Computed values

compound & case & method & remark & result \\
\hline
the Σ5 (310)[001] symmetric tilt grain boundary in CsCl-type IrAl & - & r2SCAN + Landauer transport & this method missed its lab check on pure metals' clean boundaries; may not be converged & area-specific resistance 5.28 fΩ m²; mean reflection coefficient for electrons 62.5 %; Landauer conductance per unit area 0.1184 ×10¹⁵ S/m² \\
the bcc W(110) / one sheet of h-BN / bcc W(110) junction & listed from the bottom up, matched at 7:9:7 surface cells, strained by up to 1.6%, each crystal's close-packed rows turned from the last one's by 6° then 6°, taking the sheet's zigzag rows & LAK + Landauer transport & the same calculation in r2SCAN missed its lab check on sharp joins of pure metals; an idealized interface; a layer is distorted or partly rebuilt & area-specific resistance 9.75 fΩ m²; mean reflection coefficient for electrons 87.4 %; Landauer conductance per unit area 0.08965 ×10¹⁵ S/m² \\
fcc copper (111) junction containing 3 hydrogen atoms per square nanometre at the interface & listed from the bottom up, close-packed rows parallel, the two leads aligned & PBEsol + Landauer transport & the same calculation in r2SCAN missed its lab check on sharp joins of pure metals; an idealized interface & area-specific resistance 0.0709 fΩ m²; mean reflection coefficient for electrons 7.33 %; Landauer conductance per unit area 1.033 ×10¹⁵ S/m² \\
the fcc Cu(111) / 4 atomic planes of rock-salt TiC(001) / fcc Cu(111) junction & listed from the bottom up, matched at 5:3:5 surface cells, strained by up to 1.8%, each crystal's close-packed rows turned from the last one's by 14° then 14°, the two leads aligned & r2SCAN + Landauer transport & this method missed its lab check on sharp joins of pure metals; an idealized interface & area-specific resistance 8.37 fΩ m²; mean reflection coefficient for electrons 90.3 %; Landauer conductance per unit area 0.1079 ×10¹⁵ S/m² \\
the B20 CoSi(001) / 7.8 O atoms per nm² / B20 CoSi(001) junction & listed from the bottom up, close-packed rows parallel & r2SCAN + Landauer transport & this method missed its lab check on sharp joins of pure metals; an idealized interface; sensitive to the cell, as the crystal has few channels; a lower structure may exist & area-specific resistance 97.8 fΩ m²; mean reflection coefficient for electrons 86.5 %; Landauer conductance per unit area 0.008846 ×10¹⁵ S/m² \\
the CsCl-type NiAl(110) / about 10 Å of melt-quenched Ti2ON / CsCl-type NiAl(110) junction & the lowest in energy of 3 small samples, listed from the bottom up, close-packed rows parallel & r2SCAN + Landauer transport & this method missed its lab check on sharp joins of pure metals; a learned potential made the glass & area-specific resistance 4.36 fΩ m²; mean reflection coefficient for electrons 81.9 %; Landauer conductance per unit area 0.1876 ×10¹⁵ S/m² \\
the MnP-type NiSi(010) / CsCl-type RhAl(110) junction & listed from the bottom up, matched at 4:9 surface cells, strained by up to 2.1%, each crystal's close-packed rows turned from the last one's by 9° & PBEsol + Landauer transport & the same calculation in r2SCAN missed its lab check on sharp joins of pure metals; an idealized interface & area-specific resistance 2.39 fΩ m²; mean probability of reflection for electrons arriving from the underlying NiSi 60.7 %; averaged electron reflection probability from the overlying RhAl side 45.5 %; Landauer conductance per unit area 0.2218 ×10¹⁵ S/m² \\
(116)[1-10] symmetric tilt grain boundary in C11b MoSi$_2$ & - & PBEsol + Landauer transport & the same calculation in r2SCAN missed its lab check on pure metals' clean boundaries; sensitive to the cell, as the crystal has few channels & area-specific resistance 4.14 fΩ m²; mean reflection coefficient for electrons 39.0 %; Landauer conductance per unit area 0.09407 ×10¹⁵ S/m² \\
Σ55 (756)[11-2] symmetric tilt grain boundary in fcc Ir & - & PBEsol with spin–orbit coupling + Landauer transport & the same calculation in r2SCAN missed its lab check & area-specific resistance 0.509 fΩ m²; mean reflection coefficient for electrons 48.3 %; Landauer conductance per unit area 0.9484 ×10¹⁵ S/m² \\
bcc Mo(110)/N-terminated NaCl-type TaN(111) (7 atomic layers)/bcc Mo(110) stack & listed from the bottom up, matched at 6:5:6 surface cells, strained by up to 0.9%, each crystal's close-packed rows turned from the last one's by 19° then 19° & r2SCAN + Landauer transport & this method missed its lab check on sharp joins of pure metals; an idealized interface & area-specific resistance 3.16 fΩ m²; mean reflection coefficient for electrons 78.8 %; Landauer conductance per unit area 0.2493 ×10¹⁵ S/m² \\
Rh(111) (fcc)/PtSi(010) (MnP-type) contact & listed from the bottom up, matched at 16:3 surface cells, strained by up to 2.2%, each crystal's close-packed rows turned from the last one's by 8° & PBEsol with spin–orbit coupling + Landauer transport & the same calculation in r2SCAN missed its lab check on sharp joins of pure metals; an idealized interface & area-specific resistance 1.86 fΩ m²; mean reflection coefficient for electrons arriving from the bottom Rh layer 86.1 %; averaged electron reflection probability from the overlying PtSi side 24.3 %; Landauer conductance per unit area 0.2971 ×10¹⁵ S/m² \\
fcc Rh bicrystal boundary of Σ3 asymmetric tilt type, (7 7 -11)∥(-5 -5 13), tilt axis [1-10] & - & LAK + Landauer transport & the same calculation in r2SCAN missed its lab check & area-specific resistance 0.399 fΩ m²; mean electron reflectivity seen from the (7 7 -11) grain 47.2 %; mean electron reflectivity seen from the (-5 -5 13) grain 49.1 %; Landauer conductance per unit area 1.207 ×10¹⁵ S/m² \\